Relaxed structures from a DFT study of these cases:
- a C vacancy with 2 N in place of 2 Si beside it near the interface of SiO2 on the polar faces of 4H-SiC
- a C vacancy near the interface of SiO2 on the polar faces of 4H-SiC

They can include metastable forms and reference structures, such as a clean host or a free molecule. Learned potentials proposed many of the starting structures, and made any amorphous part.

A periodic cell (C90H8N2O63Si118, charge +1, net moment 1 μB), relaxed in r2SCAN:
281
Lattice="11.0972 0 0 -0.4268 11.089 0 -0.8096 0.6209 25.9901" pbc="T T T"
C 4.068 4.609 0.517
C 3.179 7.601 0.635
C 7.972 1.016 0.748
C 4.943 1.609 0.66
C 0.982 5.277 0.74
C 6.166 6.837 0.711
C 8.283 9.005 0.704
C 10.862 0.089 0.769
C 1.897 2.358 0.776
C 10.025 3.026 0.794
C 7.043 3.865 0.79
C 9.195 6.043 0.827
C 0.194 8.263 0.817
C 5.316 9.791 0.793
C 2.328 10.536 0.771
Si 3.637 2.873 1.245
Si 2.764 5.83 1.179
Si 5.747 5.104 1.301
Si 4.887 8.059 1.339
Si 7.045 10.296 1.278
Si 1.47 0.636 1.388
Si 6.607 2.149 1.357
Si 0.615 3.554 1.394
Si 8.749 4.292 1.398
Si -0.213 6.559 1.449
Si 7.863 7.297 1.355
Si 1.907 8.794 1.352
Si 9.993 9.476 1.379
Si 4.045 11.017 1.37
Si 9.646 1.34 1.503
C 2.764 5.821 3.143
C 3.633 2.873 3.182
C 5.741 5.084 3.209
C 7.889 7.292 3.245
C 4.89 8.046 3.231
C 1.92 8.781 3.247
C 7.048 10.286 3.206
C 1.483 0.643 3.275
C 9.617 1.363 3.344
C 6.609 2.124 3.251
C 0.629 3.584 3.28
C 8.748 4.33 3.277
C -0.206 6.545 3.308
C 10.015 9.496 3.268
C 4.05 11.009 3.257
Si 2.352 4.103 3.83
Si 4.463 6.313 3.836
Si 6.605 8.544 3.843
Si 6.186 0.403 3.872
Si 3.2 1.15 3.867
Si 0.227 1.869 3.934
Si 8.313 2.607 3.901
Si 5.326 3.36 3.853
Si 10.454 4.817 3.91
Si 7.451 5.567 3.864
Si 1.511 7.051 3.868
Si 9.595 7.779 3.895
Si 3.62 9.281 3.876
Si 0.634 10.001 3.89
Si 8.742 10.724 3.905
C 2.353 4.105 5.747
C 6.606 8.537 5.747
C 6.189 0.391 5.78
C 3.206 1.143 5.783
C 0.222 1.869 5.817
C 8.316 2.603 5.792
C 5.334 3.35 5.766
C 10.448 4.822 5.801
C 7.455 5.566 5.764
C 4.472 6.313 5.75
C 1.51 7.059 5.777
C 9.6 7.782 5.781
C 3.626 9.278 5.783
C 0.641 10.007 5.793
C 8.743 10.728 5.79
Si 1.506 0.641 6.425
Si 9.6 1.365 6.398
Si 6.611 2.11 6.395
Si 3.625 2.872 6.381
Si 0.653 3.603 6.399
Si 8.728 4.331 6.404
Si 5.748 5.079 6.382
Si 2.777 5.823 6.398
Si -0.203 6.556 6.388
Si 7.881 7.299 6.368
Si 4.904 8.038 6.383
Si 1.927 8.789 6.422
Si 10.03 9.505 6.406
Si 7.037 10.247 6.402
Si 4.059 10.995 6.408
C 7.88 7.3 8.245
C 1.517 0.649 8.329
C 9.602 1.361 8.274
C 6.622 2.083 8.319
C 3.62 2.876 8.282
C 0.656 3.607 8.281
C 8.716 4.319 8.312
C 5.741 5.071 8.279
C 2.77 5.826 8.298
C -0.199 6.563 8.267
C 4.907 8.035 8.283
C 1.937 8.808 8.342
C 10.039 9.51 8.291
C 7.043 10.245 8.297
C 4.079 10.982 8.351
Si 9.174 6.086 8.844
Si 7.924 0.855 8.945
Si 4.898 1.639 8.858
Si 10.052 3.076 8.868
Si 6.965 3.807 8.916
Si 4.037 4.592 8.944
Si 1.063 5.328 8.927
Si 6.186 6.796 8.898
Si 3.208 7.549 8.934
Si 0.221 8.282 8.923
Si 8.331 9.005 8.906
Si 5.367 9.732 8.95
Si -0.631 11.236 8.918
Si 1.929 2.387 8.954
Si 2.383 10.544 8.996
N 8.054 0.699 10.71
C 10.054 3.032 10.73
C 9.163 6.067 10.686
N 5.529 9.612 10.712
C 1.981 2.4 10.846
C 6.908 3.687 10.84
C 4.029 4.556 10.835
C 1.055 5.326 10.837
C 6.19 6.786 10.793
C 3.237 7.565 10.837
C 0.232 8.28 10.812
C 8.346 8.987 10.797
C -0.625 11.239 10.809
C 2.466 10.568 10.981
Si 8.738 4.289 11.123
Si 9.569 1.356 11.418
Si 5.7 5.096 11.433
Si -0.253 6.537 11.418
Si 7.902 7.261 11.396
Si 4.951 8.076 11.431
Si 10.041 9.512 11.406
Si 7.062 10.231 11.353
Si 1.466 0.725 11.453
Si 3.821 2.727 11.548
Si 0.641 3.595 11.475
Si 2.773 5.809 11.471
Si 1.936 8.777 11.467
C 6.184 2.791 11.755
C 3.398 11.319 11.835
C 8.725 4.375 12.834
C 6.55 2.322 13.136
C 6.954 10.336 13.229
C 3.877 11.011 13.208
C 1.417 0.702 13.299
C 5.775 5.134 13.299
C -0.309 6.538 13.318
C 7.877 7.29 13.288
C 1.836 8.793 13.321
C 9.98 9.567 13.269
C 9.529 1.455 13.389
C 0.542 3.629 13.424
C 2.764 5.873 13.376
C 4.903 8.102 13.366
C 3.568 2.935 13.517
Si 6.069 0.533 13.741
Si 8.324 2.899 13.825
Si 7.608 5.463 13.815
Si 10.175 4.802 13.872
Si 4.526 6.349 13.932
Si 1.389 7.071 13.923
Si 9.569 7.825 13.86
Si 6.632 8.569 13.935
Si 0.571 10.054 13.909
Si 8.673 10.798 13.898
Si 3.083 1.208 13.99
Si 0.169 1.886 14.007
Si 5.285 3.485 13.997
Si 3.513 9.219 14.001
Si 2.222 4.209 14.06
C 8.673 4.399 15.15
O 5.978 0.642 15.37
H 1.222 7.147 15.366
O 9.501 7.973 15.485
O 8.669 10.557 15.526
O 2.926 0.98 15.605
O 5.543 3.679 15.61
O 4.778 6.227 15.556
O 6.957 8.618 15.56
O 3.331 8.98 15.627
O 0.613 10.212 15.553
O 0.389 1.667 15.663
O 1.956 4.494 15.671
Si 8.454 9.05 16.121
Si 1.479 0.542 16.244
H 8.635 4.408 16.237
Si 5.182 4.98 16.529
Si 6.167 0.8 16.987
H 10.374 1.801 17.109
Si 2.377 5.163 17.101
O 2.414 6.778 17.067
Si 3.057 8.271 17.091
O 7.426 1.779 17.236
O 3.867 4.607 17.385
O 5.995 10.407 17.615
O 4.859 1.489 17.667
O 6.261 5.369 17.652
O 8.754 9.012 17.681
O 1.606 0.437 17.839
O 4.512 8.175 17.766
O 9.968 1.542 17.947
O 2.072 9.141 18.03
O 1.489 4.625 18.336
Si 8.545 2.157 18.352
O 8.654 3.783 18.483
Si 5.57 9.119 18.525
O 8.924 6.5 18.652
Si 8.382 8.013 18.902
Si 1.464 10.339 18.942
O 6.77 8.127 18.956
Si 4.552 2.25 19.077
O 2.991 2.639 19.22
Si 5.875 5.078 19.246
O 5.503 3.51 19.327
Si 8.684 5.093 19.446
Si 1.879 3.721 19.644
O 8.101 1.447 19.741
H 4.81 5.945 19.74
O 0.063 10.007 19.657
O 4.905 9.668 19.872
O 7.22 5.268 20.125
O 2.514 10.682 20.144
O 4.956 1.219 20.242
O 0.529 2.998 20.172
O 9.032 8.588 20.249
O 9.802 4.872 20.584
Si 4.073 10.814 20.62
Si 10.072 9.689 20.812
O 2.434 4.65 20.881
Si 8.643 1.172 21.241
Si -0.528 3.608 21.257
O 9.229 10.991 21.276
O 9.501 2.484 21.679
O 1.059 6.704 21.761
O -0.264 9.017 22.076
O 7.343 0.943 22.199
Si 1.643 5.244 22.177
O 4.53 10.684 22.168
O 0.386 4.224 22.469
Si 0.191 7.637 22.762
Si 5.625 11.51 23.053
O 9.974 6.779 23.215
O 2.521 5.482 23.52
O 5.219 1.534 23.848
O 8.843 4.443 24.115
O 1.142 7.922 24.05
O 4.119 3.678 24.236
O 9.774 2.011 24.314
O 5.079 5.966 24.321
O 3.944 8.162 24.277
O 6.689 8.213 24.295
O 2.41 10.105 24.349
O 8.716 10.356 24.34
O 6.165 10.615 24.274
O 0.009 11.21 24.345
O 2.62 1.572 24.386
Si 9.605 5.859 24.484
Si 3.677 5.153 24.612
Si 4.08 2.182 24.762
Si 5.327 7.488 24.829
Si 2.45 8.546 24.771
Si 7.32 9.648 24.833
Si 1.508 11.3 24.915
Si 9.641 11.605 24.89
Si 8.81 3.099 25.052
O 7.459 2.113 25.339
O -0.078 5.643 25.299
O 8.569 6.747 25.371
H 1.006 2.992 25.67
H 6.264 4.472 25.685
H -0.632 8.832 25.711
H 4.476 10.424 25.69

A periodic cell (C90H8N2O63Si118, charge +1, net moment 1 μB), relaxed in r2SCAN:
281
Lattice="11.0972 0 0 -0.4268 11.089 0 -0.8096 0.6209 25.9901" pbc="T T T"
C 4.047 4.658 0.511
C 3.158 7.656 0.638
C 4.927 1.655 0.661
C 0.959 5.328 0.739
C 6.143 6.892 0.716
C 8.263 9.06 0.721
C 10.839 0.144 0.78
C 7.947 1.069 0.759
C 1.874 2.409 0.775
C 9.998 3.078 0.798
C 7.019 3.917 0.795
C 9.172 6.097 0.827
C 0.173 8.322 0.82
C 5.292 9.845 0.803
C 2.308 10.592 0.776
Si 3.617 2.922 1.241
Si 2.741 5.881 1.174
Si 5.723 5.157 1.302
Si 4.864 8.116 1.346
Si 7.02 10.352 1.291
Si 1.448 0.691 1.395
Si 6.583 2.202 1.368
Si 0.591 3.605 1.392
Si 8.725 4.346 1.401
Si -0.236 6.616 1.444
Si 7.84 7.352 1.363
Si 1.887 8.851 1.356
Si 9.971 9.533 1.392
Si 4.024 11.072 1.381
Si 9.621 1.395 1.513
C 2.738 5.877 3.136
C 3.609 2.925 3.18
C 5.714 5.143 3.209
C 7.862 7.354 3.25
C 4.865 8.109 3.239
C 7.019 10.347 3.221
C 1.457 0.699 3.283
C 6.581 2.181 3.261
C 0.604 3.636 3.276
C 8.723 4.386 3.278
C -0.231 6.605 3.301
C 1.897 8.841 3.252
C 9.988 9.555 3.279
C 4.026 11.069 3.269
C 9.587 1.419 3.355
Si 2.327 4.158 3.822
Si 4.435 6.376 3.83
Si 6.157 0.465 3.895
Si 3.173 1.206 3.878
Si 0.197 1.923 3.94
Si 8.282 2.663 3.912
Si 5.298 3.417 3.856
Si 10.434 4.877 3.896
Si 7.426 5.628 3.86
Si 1.487 7.109 3.862
Si 9.57 7.837 3.899
Si 6.579 8.607 3.856
Si 3.596 9.345 3.891
Si 0.607 10.057 3.898
Si 8.711 10.782 3.921
C 2.326 4.163 5.735
C 4.441 6.384 5.738
C 6.157 0.462 5.812
C 3.173 1.201 5.796
C 0.186 1.922 5.826
C 8.277 2.664 5.805
C 5.299 3.415 5.764
C 10.433 4.886 5.777
C 7.432 5.632 5.752
C 1.485 7.119 5.768
C 9.574 7.841 5.785
C 6.579 8.607 5.767
C 3.599 9.353 5.804
C 0.609 10.06 5.8
C 8.708 10.786 5.811
Si 1.47 0.69 6.432
Si 9.557 1.424 6.416
Si 6.564 2.184 6.433
Si 3.593 2.931 6.383
Si 0.625 3.663 6.382
Si 8.72 4.4 6.375
Si 5.719 5.152 6.354
Si 2.749 5.882 6.38
Si -0.225 6.615 6.38
Si 7.856 7.361 6.373
Si 4.873 8.105 6.39
Si 1.899 8.845 6.422
Si 9.998 9.562 6.419
Si 7.002 10.318 6.439
Si 4.031 11.073 6.454
C 8.732 4.399 8.25
C 5.716 5.157 8.231
C 1.471 0.685 8.342
C 9.544 1.42 8.299
C 3.572 2.941 8.266
C 0.622 3.661 8.26
C 2.745 5.884 8.28
C -0.214 6.62 8.26
C 7.857 7.366 8.252
C 4.875 8.107 8.29
C 1.907 8.855 8.341
C 10.002 9.566 8.309
C 6.551 2.202 8.371
C 7 10.329 8.359
C 4.048 11.082 8.417
Si 7.003 3.95 8.843
Si 9.163 6.149 8.84
Si 1.877 2.433 8.91
Si 10.023 3.137 8.853
Si 4.024 4.654 8.882
Si 1.044 5.373 8.909
Si 6.159 6.867 8.891
Si 3.179 7.596 8.928
Si 0.191 8.335 8.925
Si 8.293 9.072 8.925
Si -0.689 11.295 8.948
Si 7.839 0.978 8.992
Si 4.816 1.77 9.049
Si 5.31 9.798 8.992
Si 2.355 10.575 8.995
N 7.061 4.119 10.561
C 10.026 3.116 10.706
C 9.178 6.133 10.69
C 1.901 2.4 10.808
C 4.082 4.596 10.779
C 1.062 5.342 10.821
C 6.166 6.833 10.786
C 3.197 7.565 10.834
C 0.186 8.311 10.814
C 8.293 9.048 10.815
N 5.404 9.596 10.772
C -0.708 11.297 10.84
C 7.707 0.857 10.944
C 2.418 10.513 10.99
Si 8.71 4.369 11.107
Si 3.678 2.813 11.311
Si 5.817 5.086 11.325
Si 2.787 5.811 11.44
Si -0.253 6.562 11.408
Si 7.886 7.293 11.397
Si 4.906 8.035 11.448
Si 9.996 9.559 11.424
Si 6.932 10.176 11.435
Si 1.407 0.718 11.455
Si 9.47 1.532 11.543
Si 0.599 3.619 11.452
Si 1.877 8.734 11.48
C 3.481 10.916 11.846
C 7.481 1.919 11.905
C 8.742 4.339 12.83
C 6.731 2.025 13.18
C 5.864 5.016 13.187
C 3.913 10.865 13.206
C 1.45 0.659 13.289
C 3.666 2.827 13.334
C 2.8 5.806 13.339
C -0.286 6.511 13.307
C 7.899 7.244 13.294
C 1.839 8.726 13.337
C 9.995 9.542 13.289
C 6.97 10.198 13.31
C 0.579 3.592 13.401
C 4.916 8 13.392
C 9.604 1.432 13.514
Si 6.117 0.349 13.84
Si 5.438 3.32 13.793
Si 7.655 5.418 13.81
Si 3.131 1.134 13.913
Si 8.406 2.88 13.888
Si 10.207 4.781 13.858
Si 4.579 6.21 13.878
Si 1.413 6.994 13.925
Si 9.591 7.79 13.863
Si 0.592 10.012 13.915
Si 8.699 10.752 13.946
Si 0.234 1.856 14.045
Si 2.29 4.132 13.985
Si 6.651 8.464 13.986
Si 3.514 9.084 14.05
C 8.748 4.403 15.165
O 5.598 3.48 15.437
H 1.272 7.03 15.375
O 5.924 0.428 15.451
O 3.013 0.954 15.538
O 4.855 6.027 15.49
O 9.538 7.924 15.49
O 2.057 4.373 15.606
O 6.977 8.502 15.614
O 0.675 10.189 15.552
O 8.67 10.484 15.569
O 0.505 1.655 15.697
O 3.335 8.852 15.666
Si 8.473 8.969 16.149
Si 1.588 0.508 16.233
H 8.743 4.447 16.25
Si 5.256 4.742 16.416
Si 6.176 0.681 17.042
H 10.42 1.698 17.113
Si 2.475 5 17.056
O 2.525 6.617 17.064
Si 3.091 8.137 17.131
O 7.431 1.685 17.227
O 3.949 4.381 17.299
O 6.335 5.124 17.548
O 4.865 1.389 17.693
O 8.786 8.932 17.704
O 6.037 10.319 17.723
O 4.547 8.09 17.801
O 1.322 11.436 17.822
O 9.982 1.415 17.926
O 2.067 8.983 18.054
Si 8.572 2.065 18.328
O 1.571 4.478 18.286
O 8.721 3.689 18.444
O 8.977 6.412 18.627
Si 5.609 9.005 18.59
Si 8.43 7.917 18.913
Si 1.51 10.235 18.935
O 6.816 8.007 18.982
Si 4.578 2.138 19.113
Si 5.915 4.944 19.151
O 3.027 2.537 19.299
O 5.535 3.392 19.355
Si 8.72 5.001 19.407
H 4.845 5.846 19.563
O 0.08 9.982 19.628
O 8.11 1.395 19.73
Si 1.91 3.64 19.65
O 7.242 5.177 20.047
O 4.946 9.515 19.956
O 2.557 10.55 20.146
O 5.003 1.084 20.248
O 0.548 2.933 20.168
O 9.097 8.49 20.252
O 9.81 4.793 20.572
Si 4.106 10.691 20.653
Si -1 9.642 20.79
O 2.426 4.62 20.862
Si 8.643 1.113 21.231
O 9.21 10.916 21.244
Si -0.512 3.539 21.253
O 9.525 2.407 21.675
O 1.049 6.67 21.757
O -0.215 9.015 22.061
O 7.339 0.904 22.189
Si 1.638 5.211 22.164
O 4.539 10.617 22.211
O 0.394 4.176 22.46
Si 0.205 7.628 22.757
Si 5.613 11.508 23.058
O 9.968 6.803 23.209
O 2.516 5.457 23.505
O 5.185 1.553 23.801
O 1.158 7.918 24.042
O 8.809 4.49 24.118
O 9.734 2.061 24.325
O 4.171 3.72 24.258
O 5.057 6.029 24.318
O 3.932 8.231 24.285
O 6.673 8.271 24.303
O 2.362 10.149 24.346
O 6.155 10.679 24.324
O -0.013 11.284 24.35
O 2.611 1.626 24.389
O 8.704 10.401 24.353
Si 9.579 5.901 24.485
Si 3.675 5.186 24.61
Si 4.083 2.217 24.756
Si 5.308 7.547 24.835
Si 2.432 8.594 24.774
Si 7.309 9.698 24.855
Si 1.487 11.359 24.92
Si 9.617 11.661 24.901
Si 8.773 3.151 25.06
O 7.416 2.173 25.348
O -0.105 5.682 25.3
O 8.549 6.801 25.37
H 0.982 3.038 25.669
H 6.238 4.519 25.691
H -0.656 8.901 25.714
H 4.452 10.482 25.7

A periodic cell (C90H8N2O63Si118), relaxed in r2SCAN:
281
Lattice="11.0972 0 0 -0.4268 11.089 0 -0.8096 0.6209 25.9901" pbc="T T T"
C 4.07 4.614 0.511
C 3.181 7.606 0.629
C 7.976 1.023 0.745
C 4.947 1.615 0.657
C 0.985 5.283 0.734
C 6.168 6.842 0.704
C 8.287 9.012 0.699
C 10.865 0.097 0.766
C 1.901 2.363 0.771
C 10.03 3.033 0.791
C 7.047 3.871 0.784
C 9.198 6.05 0.82
C 0.198 8.272 0.809
C 5.319 9.798 0.788
C 2.332 10.542 0.768
Si 3.641 2.878 1.245
Si 2.766 5.833 1.178
Si 5.75 5.109 1.298
Si 4.89 8.066 1.335
Si 7.048 10.304 1.278
Si 1.474 0.643 1.389
Si 6.611 2.156 1.357
Si 0.621 3.561 1.392
Si 8.753 4.298 1.396
Si -0.21 6.568 1.442
Si 7.867 7.304 1.351
Si 1.91 8.8 1.351
Si 9.996 9.483 1.377
Si 4.049 11.024 1.371
Si 9.649 1.349 1.503
C 2.767 5.823 3.139
C 6.61 2.131 3.246
C 3.638 2.876 3.178
C 5.744 5.089 3.202
C 7.894 7.3 3.235
C 4.894 8.053 3.222
C 1.924 8.787 3.243
C 7.052 10.294 3.2
C 1.488 0.65 3.273
C 9.62 1.372 3.342
C 0.639 3.591 3.273
C 8.754 4.335 3.272
C -0.201 6.554 3.297
C 10.018 9.504 3.263
C 4.053 11.016 3.254
Si 2.362 4.104 3.838
Si 4.467 6.322 3.83
Si 6.61 8.55 3.841
Si 6.189 0.41 3.874
Si 3.205 1.157 3.876
Si 0.23 1.878 3.932
Si 8.31 2.612 3.906
Si 5.327 3.365 3.857
Si 10.465 4.826 3.9
Si 7.456 5.575 3.859
Si 1.517 7.055 3.866
Si 9.6 7.786 3.894
Si 3.626 9.288 3.878
Si 0.638 10.008 3.891
Si 8.745 10.733 3.905
C 7.462 5.576 5.75
C 4.475 6.324 5.735
C 6.612 8.544 5.739
C 6.19 0.396 5.772
C 3.212 1.147 5.791
C 0.226 1.88 5.808
C 8.303 2.609 5.795
C 5.329 3.356 5.763
C 2.369 4.102 5.76
C 10.467 4.833 5.778
C 1.518 7.06 5.77
C 9.606 7.79 5.777
C 3.633 9.285 5.779
C 0.645 10.014 5.79
C 8.746 10.738 5.785
Si 1.505 0.651 6.427
Si 9.6 1.381 6.396
Si 6.586 2.112 6.42
Si 3.639 2.865 6.423
Si 0.661 3.613 6.399
Si 8.75 4.343 6.38
Si 5.749 5.09 6.367
Si 2.789 5.825 6.401
Si -0.195 6.564 6.386
Si 7.886 7.306 6.372
Si 4.912 8.043 6.382
Si 1.933 8.79 6.413
Si 10.031 9.516 6.408
Si 7.039 10.255 6.402
Si 4.069 10.999 6.422
C 8.759 4.341 8.245
C 5.742 5.087 8.243
C 7.887 7.311 8.248
C 1.51 0.66 8.327
C 9.604 1.388 8.258
C 6.561 2.091 8.342
C 3.639 2.847 8.345
C 0.664 3.623 8.277
C 2.79 5.823 8.303
C -0.187 6.577 8.263
C 4.919 8.035 8.277
C 1.94 8.802 8.32
C 10.038 9.527 8.29
C 7.043 10.258 8.283
C 4.084 10.973 8.347
Si 9.185 6.096 8.846
Si 7.904 0.9 8.937
Si 10.055 3.1 8.866
Si 7.021 3.84 8.853
Si 4.068 4.582 8.943
Si 1.076 5.343 8.929
Si 6.195 6.793 8.906
Si 3.22 7.554 8.929
Si 0.224 8.301 8.918
Si 8.326 9.029 8.912
Si 5.376 9.729 8.95
Si -0.648 11.26 8.921
Si 4.853 1.573 9.047
Si 1.917 2.402 8.958
Si 2.381 10.535 8.96
C 7.054 3.984 10.638
C 10.068 3.1 10.728
C 9.206 6.132 10.698
N 5.507 9.603 10.718
C 8.001 0.796 10.76
C 1.082 5.36 10.838
C 6.192 6.791 10.802
C 3.246 7.582 10.83
C 0.25 8.333 10.804
C 8.337 9.028 10.8
C -0.636 11.275 10.808
N 4.501 1.405 10.927
C 1.9 2.437 10.865
C 4.077 4.556 10.853
C 2.489 10.591 10.908
Si 8.748 4.34 11.144
Si 5.806 5.037 11.449
Si -0.221 6.588 11.418
Si 7.905 7.284 11.404
Si 4.964 8.07 11.431
Si 10.034 9.55 11.41
Si 7.016 10.265 11.413
Si 1.448 0.73 11.451
Si 9.563 1.444 11.48
Si 0.601 3.649 11.488
Si 2.799 5.839 11.477
Si 1.954 8.819 11.454
Si 3.589 2.884 11.565
C 3.608 11.326 11.582
C 8.74 4.358 12.867
C 3.946 11.109 13.096
C 1.447 0.709 13.288
C 5.819 5.11 13.325
C -0.28 6.562 13.309
C 7.9 7.295 13.293
C 1.862 8.823 13.303
C 10.002 9.583 13.275
C 6.981 10.301 13.286
C 9.573 1.479 13.446
C 0.567 3.658 13.438
C 2.791 5.89 13.376
C 4.921 8.117 13.36
C 3.584 2.952 13.491
C 6.644 2.231 13.726
Si 7.646 5.467 13.838
Si 6.136 0.508 13.86
Si 8.327 2.894 13.933
Si 10.194 4.826 13.886
Si 4.559 6.354 13.929
Si 1.417 7.098 13.905
Si 9.591 7.838 13.86
Si 0.591 10.07 13.903
Si 8.693 10.808 13.921
Si 3.122 1.204 13.951
Si 0.199 1.908 14.014
Si 6.656 8.563 13.953
Si 3.541 9.271 13.958
Si 5.362 3.445 14.062
Si 2.248 4.232 14.072
C 8.758 4.479 15.187
H 1.247 7.185 15.344
O 9.532 7.977 15.49
O 0.641 10.232 15.549
O 5.405 11.335 15.476
O 2.969 0.981 15.569
O 4.766 6.309 15.566
O 6.969 8.572 15.585
O 3.344 9.019 15.595
O 8.684 10.537 15.553
O 0.444 1.697 15.669
O 5.36 3.757 15.69
O 2.016 4.518 15.69
Si 8.459 9.025 16.131
Si 1.525 0.563 16.227
H 8.742 4.543 16.272
Si 5.131 5.08 16.574
Si 6.125 0.66 17.015
H 10.346 1.747 17.066
Si 2.347 5.231 17.122
O 2.339 6.848 17.063
Si 3.065 8.308 17.057
O 7.363 1.695 17.196
O 3.843 4.786 17.506
O 4.819 1.378 17.681
O 6.247 5.423 17.686
O 8.714 8.955 17.7
O 1.622 0.472 17.83
O 4.509 8.156 17.757
O 6.046 10.358 17.788
O 9.922 1.493 17.897
O 2.116 9.201 18.017
Si 8.493 2.099 18.295
O 1.45 4.639 18.334
O 8.61 3.726 18.439
O 8.893 6.442 18.643
Si 5.548 9.05 18.603
Si 8.358 7.953 18.916
Si 1.464 10.368 18.928
Si 4.552 2.202 19.056
O 6.748 8.063 19.055
O 3.003 2.647 19.188
O 5.525 3.454 19.253
Si 5.869 5.033 19.258
Si 8.664 5.024 19.417
Si 1.881 3.715 19.616
O 0.053 10.002 19.617
O 8.081 1.414 19.711
H 4.816 5.859 19.836
O 4.812 9.575 19.93
O 7.221 5.184 20.14
O 4.947 1.188 20.247
O 0.552 2.956 20.154
O 9.063 8.518 20.244
O 2.475 10.706 20.168
O 9.806 4.808 20.534
Si 4.04 10.791 20.637
Si 10.076 9.657 20.777
O 2.429 4.634 20.866
Si 8.632 1.136 21.203
Si -0.52 3.559 21.225
O 9.201 10.941 21.238
O 9.515 2.429 21.651
O 1.055 6.683 21.751
O -0.241 9.012 22.049
O 7.337 0.923 22.177
Si 1.635 5.22 22.161
O 4.508 10.685 22.187
O 0.378 4.196 22.443
Si 0.199 7.632 22.746
Si 5.622 11.509 23.045
O 9.978 6.784 23.207
O 2.512 5.458 23.508
O 5.231 1.544 23.844
O 1.152 7.918 24.033
O 8.845 4.448 24.11
O 4.132 3.682 24.236
O 9.778 2.02 24.31
O 5.07 5.976 24.309
O 3.946 8.173 24.272
O 6.689 8.22 24.289
O 2.404 10.108 24.345
O 8.718 10.365 24.335
O 6.168 10.621 24.27
O 0.012 11.222 24.341
O 2.631 1.574 24.381
Si 9.608 5.864 24.477
Si 3.674 5.154 24.605
Si 4.09 2.186 24.761
Si 5.326 7.494 24.824
Si 2.45 8.55 24.766
Si 7.323 9.655 24.83
Si 1.511 11.307 24.914
Si 9.643 11.615 24.887
Si 8.815 3.107 25.05
O 7.465 2.119 25.335
O -0.075 5.651 25.291
O 8.57 6.752 25.363
H 1.012 2.995 25.665
H 6.268 4.477 25.679
H -0.627 8.844 25.704
H 4.478 10.434 25.685
